Simulation summary

## CaAg4MgO4 (space group P-1)
DFT-r2SCAN results
formation energy: -1.23 eV per atom